Calculated properties

Sr3N2 (Ia-3), (111) surface / r²SCAN / surface energy σ 0.58 J/m2